| Crystal | Space group | System | Functional | Remark | Result |
|---|---|---|---|---|---|
| NaCl-type GaN with 25% Mg and 12.5% Ta substitution on the cation sublattice | - | unstressed, disorder represented by a single Ga30Mg12Ta6N48 quasirandom cell | DFT (PBEsol) | the same calculation in r2SCAN+rVV10 missed its lab check | energy relative to the wurtzite phase 346.2 meV per formula unit |
| the aqueous cleavage of the Si-Ge bond of SiH(SiH3)2-GeH3 (a cluster model of SiGe) by F⁻ | - | 3 further explicit waters, etchant at 1 mol/L, associative path | ωB97M-V/SMD//B3LYP-D4 | this method missed its lab check; no saddle was found, so a constrained structure stands in for it | electronic energy of the second transition state relative to the separated reactants (Si-Ge breaks) 41.3 kJ/mol |
| Si(111) with one H on each top Si atom | - | etch step (*Si)GeBr3 + HF(g) → *SiH + GeBr3F(g) (HF breaking the last Ge-Si back bond), simulation cell with a 1.15 nm² cross-section parallel to the surface | transition-state theory on HSE06-D3(BJ)//r2SCAN+rVV10 with a CCSD(T) cluster correction | r2SCAN+rVV10 missed its lab check on barriers; a lower path may exist | log10 of the rate of crossing the barrier in s⁻¹ (from the gas at 1 Torr, per free site, 25 °C) -39.2; log10 of the rate of crossing the barrier in s⁻¹ (from the gas at 1 Torr, per free site, 250 °C) -21.2; log10 of the rate of crossing the barrier in s⁻¹ (from the gas at 1 Torr, per free site, 600 °C) -11.5; log10 of the rate constant of crossing the barrier in s⁻¹ (from the adsorbed state, 25 °C) -33.1; log10 of the rate constant of crossing the barrier in s⁻¹ (from the adsorbed state, 250 °C) -13.9 |
| the reaction CHCHO* + O* → CHCO* + OH* on Rh(211) | - | - | RPBE//rev-vdW-DF2 | not checked against measurements | reaction energy (each species adsorbed separately) -0.43 eV |
| surface reaction Al(N(CH3)2)2(Me-amd)(ads) → Al(N(CH3)2)2(ads) + Me-amd(ads) on Al3Sc(111) with Al/Sc termination | - | Me-amd: N,N'-dimethylacetamidinate | optB88-vdW//rev-vdW-DF2 | the same calculation in rev-vdW-DF2 missed its lab check | activation barrier from the adsorbed reactant 0.33 eV; energy of the transition state relative to the gas-phase reactant -1.61 eV |
| gas-phase EI fragmentation pathway Si(SiCl3)Cl2 + e⁻ → Si(SiCl3)Cl + Cl⁺ + 2e⁻ | - | - | PBE0-D3(BJ)//ωB97X-D3(BJ) | not checked against measurements | thermochemical threshold energy at 0 K 16.58 eV |
| amorphous mixed oxide of indium, gallium and zinc in the atomic proportions 3:1:1 | - | In atom (bonded to 5 O; 3.83 Å from the defect) at an O vacancy (charge +2; the missing O was bonded to 2 In and 2 Zn; nearest metals In at 2.2 Å, In at 2.3 Å, Zn at 2.4 Å, Zn at 2.8 Å and Zn at 3.0 Å) | LAK on r2SCAN geometries | such values missed their lab check, which had only other elements; a learned potential made the glass | quadrupole coupling C_Q of ¹¹⁵In 262 MHz |
| F-doped silicon oxide (SiOF) with 7 at.% F (amorphous Si36F8O68 model) | - | one N2 molecule, bottleneck of one cell, ring atoms: 9 Si and 9 O, center to nearest atom of unperturbed glass: 1.68 Å, shortest contact: 2.48 Å for N–F | r2SCAN+rVV10 | the glass is a bond-switching model | length of the hop over the barrier 4.5 Å; largest net move of an atom of the glass in the hop over the barrier 1.0 Å; barrier of that single hop from its shallower side (at coarser settings) 0.02 eV; barrier of that single hop from its deeper side (at coarser settings) 1.08 eV |
| amorphous mixed oxide of indium, gallium and zinc in the atomic proportions 5:1:6 | - | O atom (neighbours Ga at 1.81 Å (which has 3 O), Zn at 2.01 Å (5 O), Zn at 2.03 Å (4 O), Zn at 2.42 Å (5 O); 2.6 Å from the defect) at an O vacancy (charge +1; the missing O was bonded to 2 In and 1 Ga; nearest metals Ga at 1.6 Å, In at 2.0 Å, Zn at 3.2 Å, Zn at 3.3 Å and In at 3.3 Å) | r2SCAN meta-GGA | not checked against measurements; a learned potential made the glass; this form is never the stable one in HSE06 | isotropic ¹⁷O hyperfine coupling -20.0 MHz; principal ¹⁷O hyperfine value (smallest in size) -8.2 MHz; principal ¹⁷O hyperfine value (middle in size) -8.7 MHz; principal ¹⁷O hyperfine value (largest in size) -43.2 MHz |
| α-GeSe | Pnma | interstitial Si | DD-RSH-CAM | this charge state isn't settled | distance from the Si atom to its nearest neighbour, Se (charge +4) 2.28 Å; distance from the Si atom to its nearest neighbour, Se (charge +2) 2.28 Å; distance from the Si atom to its nearest neighbour, Se (charge 0) 2.27 Å |
| LaScO3 with the perovskite structure | - | coherently strained (001) film, biaxial ε_∥ = -1%, P21/m symmetry | DFT (PBEsol) | not checked against measurements | strain energy relative to the stress-free cell 11.3 meV per formula unit; mean in-plane stress (positive if tensile) -2.9 GPa |
| gas-phase ZrF4 fragmenting into ZrF3 and atomic fluorine | - | - | PBE0-D3(BJ)//ωB97X-D3(BJ) | not checked against measurements | bond dissociation energy at 0 K 6.57 eV |
| the first transition state in the aqueous cleavage of the Si-N bond of Si(NH2)(OH)2-NHSiH3 (a cluster model of silicon nitride) by HF2⁻ | - | 3 further explicit waters, etchant at 1 mol/L, associative path; at this point: Si-F forms | ωB97M-V/SMD//B3LYP-D4 | - | Si-N Wiberg bond order (bond to the leaving group) 0.82; intrinsic atomic orbital charge on the central Si 1.86 e; intrinsic atomic orbital charge on the leaving N -1.19 e; Si-F Wiberg bond order (forming bond) 0.14 |
| gas-phase AsH2Br fragmenting into AsH2 and atomic bromine | - | - | r2SCAN-D4//ωB97X-D3(BJ) | not checked against measurements | bond dissociation energy at 0 K 2.62 eV |
| tetragonal LiLaBi2 | P4/nmm, no. 129 | - | r2SCAN meta-GGA | without dispersion, so weakly bound layers or chains may lie too far apart | lattice constant a 4.526 Å; lattice constant c 11.223 Å |
| neutral complex [Cu(SO3)(H2O)3] in water | - | square pyramidal, doublet, ligand bound by 2 O; ligand, in any protonation state: sulfite | B3LYP-D4/C-PCM with no outer waters | - | highest harmonic wavenumber 3835 cm-1 |
| substitutional silicon (Si_In) with additional hydrogen near the a-HfO2/a-In2O3 heterointerface | - | distance from interface 1 into the amorphous In2O3: 3.1 Å | r2SCAN meta-GGA | one site in one model; includes a wider rearrangement of the stack; not checked against measurements | passivation reaction energy (negative if exothermic) exchanging atoms with H2 molecules (Fermi level at mid-gap of amorphous In2O3) -1.85 eV |
| NaTl-type LiCd | - | cell and coordinates from the r²SCAN meta-GGA | PBEsol + Boltzmann transport with a constant relaxation time | the same calculation in r2SCAN missed its lab check on Hall coefficients for a constant mean free path | ordinary weak-field Hall coefficient at 295 K (negative if electron-like) 1.22 ×10⁻¹⁰ m³/C |
| polar orthorhombic HfO2 | Pca21, no. 29 | vacancy on the oxygen sublattice, O site type: 4 × Hf at mean 2.18 Å, spin polarization 0 μB at q = +2 and 1 μB at q = +1, metastable minimum used for q = +1 | r2SCAN + one-dimensional multiphonon theory with HSE06 coupling | from an extrapolated curve; other routes probably dominate; near or past the s-wave limit, so it only shows fast capture; such values missed their lab check badly, and real capture can be far faster | direct multiphonon capture cross-section at 300 K (electron capture at charge +2) 2.7e-14 cm² |
| tetragonal CuAl2 | I4/mcm, no. 140 | interstitial phosphorus atom, P absorbed from P2 gas into its preferred site, coordinated to 4 Al | r2SCAN meta-GGA | not checked against measurements | solution energy (without zero-point energy) 0.12 eV; solution energy (with zero-point energy) 0.15 eV |
| fluorinated wurtzite ZnO(10-10), with 11.9 F per nm² | - | reaction Zn* + 2 F* + HNMe2(g) → Zn vacancy + ZnF(NMe2)(g) + HF(g) at a top Zn atom (originally bonded to 4 F and 1 O), 1.34 nm² cell | ωB97M-V//r2SCAN+rVV10 | r2SCAN+rVV10 missed its lab check on which materials etch; the surface is metastable, as it has a lower form | overall reaction energy per atom removed 3.26 eV |
| β-Si3N4 | P63/m, no. 176 | substitutional phosphorus impurity at the nitrogen site, on the 6h site with 3 Si neighbours at a mean 1.74 Å, elemental reservoirs | HSE06 hybrid DFT | not checked against measurements | formation energy with Fermi level in mid gap 4.80 eV; most stable charge with Fermi level in mid gap 0.00 e; formation energy with Fermi level at valence band top (charge +1) 3.96 eV; formation energy with Fermi level at valence band top (charge 0) 4.80 eV; formation energy with Fermi level at valence band top (charge -2) 14.80 eV |
| gaseous ReOCl | - | name: chlorooxorhenium | binary-encounter-Bethe (BEB) theory on Hartree-Fock orbitals with an ωB97M-V threshold | not checked against measurements; Hartree-Fock's electronic state may differ from DFT's | electron-impact ionization rate coefficient (Maxwellian electrons, kT = 2 eV) 2.1e-16 m³/s; electron-impact ionization rate coefficient (Maxwellian electrons, kT = 3 eV) 1.7e-15 m³/s; electron-impact ionization rate coefficient (Maxwellian electrons, kT = 5 eV) 1.2e-14 m³/s; electron-impact ionization rate coefficient (Maxwellian electrons, kT = 10 eV) 6.1e-14 m³/s |
| clean C54-TiSi2(001) | - | reaction AcOH → OAc* + H* (by O-H scission, with further changes of bonds; AcOH = acetic acid), cell footprint 1.57 nm² | optB88-vdW//r2SCAN+rVV10 | r2SCAN+rVV10 missed its lab check on barriers; its electronic state is in doubt; other bonds change too; the slab has a lower form | transition-state energy (relative to the separated reactants) -1.25 eV |
| clean Ru(0001) | - | reaction Hf(NEtMe)4 → C12H31HfN4* + H* (by C-H scission; Hf(NEtMe)4 = tetrakis(ethylmethylamido)hafnium) at a full inhibitor layer of butanethiol (bound by BuSH → C4H9S* + ½ H2; 5.7 per nm²), less one molecule per cell,, A = 1.57 nm², P = 10 Pa | transition-state theory on optB88-vdW//r2SCAN+rVV10 | not checked against measurements; assumes that the H is carried off; with estimated vibrations | log10 of the net rate per site in s⁻¹, ignoring competing reactions (150 °C) -18.3; log10 of the net rate per site in s⁻¹, ignoring competing reactions (250 °C) -16.1; log10 of the net rate per site in s⁻¹, ignoring competing reactions (350 °C) -14.6 |
| amorphous mixed oxide of indium, gallium and zinc in the atomic proportions 2:1:1 | - | O atom (bonded to 2 In and 1 Ga; to 2 In, 1 Ga and 1 Zn without the defect; 1.36 Å from the defect) at interstitial H (charge -1; as a hydroxyl; nearest metals Zn at 2.1 Å, Zn at 2.3 Å, Ga at 2.3 Å, In at 2.7 Å and In at 3.0 Å) | r2SCAN meta-GGA | such values missed their lab check; a learned potential made the glass; it may ionize in a larger cell; metals trap two of the electrons, and in HSE06 such forms are almost never as stable as charge +1 | quadrupole coupling C_Q of ¹⁷O -2.27 MHz; field-gradient asymmetry η 0.44 |
| N occupying the oxygen site in amorphous 2:1:3 In-Ga-Zn oxide | - | at an O site with original Zn–O bonds of 1.98 and 2.02 Å and In–O bonds of 2.07 and 2.23 Å | r2SCAN meta-GGA | a learned potential made the glass; not checked against measurements, and a related check on crystals missed; a single hole may be bound too weakly; one site in one model | transition level below conduction band (+1/0) 0.97 eV; transition level below conduction band (0/-1) 0.54 eV; transition level above valence band (+1/0) 0.14 eV; transition level above valence band (0/-1) 0.56 eV |
| Y-substituted InGaZnO4 (R3m, 25% of the Zn sublattice, 3.1×10²¹ cm⁻³) | - | host crystal with unmixed Ga and Zn layers at its undoped r2SCAN lattice constants, regularly spaced neutral dopants, without spin-orbit effects | LAK on r2SCAN geometries | not checked against measurements | band velocity relative to the undoped band's (corrected for the array's band folding, at the Fermi surface) 1; spectral weight kept by the unfolded band (at the Fermi surface) 93 %; share of the band on Y (at the Fermi surface) 2.9 %; share of the band on the replaced atom before doping (at the Fermi surface) 2.0 % |
| gaseous tetrakis(ethylmethylamido)hafnium (Hf(NEtMe)4) | - | Hf atom (bonded to 4 N), in the isolated-molecule limit | r2SCAN ΔSCF on r2SCAN+rVV10 geometries | its lab check passed, but lacked some of these elements; its calibration, in a metal, may not carry over; less sure for a transition metal in a compound | core-level Hf 4f7/2 binding energy (from the vacuum level, calibrated to one measured line) 20.14 eV |
| MgF2(110) | - | reaction Mg* + 2 F* + H2(g) → Mg vacancy + MgHF(g) + HF(g) at a top Mg atom (originally bonded to 5 F), simulation cell with a 1.58 nm² cross-section parallel to the surface | HSE06-D3(BJ)//r2SCAN+rVV10 | r2SCAN+rVV10 missed its lab check on which materials etch | overall reaction energy per atom removed 7.46 eV |
| cubic RuSi | Pm-3m, no. 221 | substitutional nickel impurity at the silicon site | r2SCAN + defect scattering theory | not checked against measurements; it's magnetic in only some functionals | residual resistivity in the dilute limit 27.6 μΩ cm per at.% |
| cubic W | Im-3m, no. 229 | [211] tensile deformation with full transverse and shear relaxation | RPBE | - | true tensile stress (at 15% tensile strain) 28.4 GPa; true tensile stress (at 17.5% tensile strain) 28.1 GPa; true tensile stress (at 20% tensile strain) 21.7 GPa |